First-principles data

DFT-PBEsol gives ordered Mg0.4Zn0.6O (Cm) an electron effective mass of 0.24 m_0.

DFT-HSE06 predicts that AuBa2BrO2 (R-3m) has an electron effective mass of 0.63 m_0.